Compound & System & Method & Remark & d$_{min}$(B–F) [Å] & Distance from B to its farthest bonded F neighbor [Å] & Boron–oxygen bond distance to the surface [Å] & Vertical offset Δz from the highest non-H atom of the pre-adsorption surface [Å] \\
\hline
OH/H-terminated Si$_{0.5}$Ge$_{0.5}$(100) (OH on Si and H on Ge of each dimer, alternating sides along the row) & B atom (bonded to 3 F, and to O of the surface) of intact adsorbed BF3, surface coverage 0.82 nm⁻² & r2SCAN+rVV10 & one random arrangement of the alloy & 1.35 & 1.38 & 1.61 & 0.4 \\